| compound | case | functional | remark | NQCC C_Q for ¹⁷O [MHz] |
|---|---|---|---|---|
| reduced-density amorphous InGaZnO₄ (ρ = 5.24 g cm⁻³) | O atom (bonded to 2 In and 1 Zn at 1.97 to 2.14 Å), defect-free quenched configuration #3 | r²SCAN with semicore states | such values missed their lab check; a learned potential made the glass | -3.58 |